Computed values

Y<sub>2</sub>HfO<sub>5</sub> (Cmcm) was studied in r²SCAN, where its atomic volume equals 15.4 Å³/atom.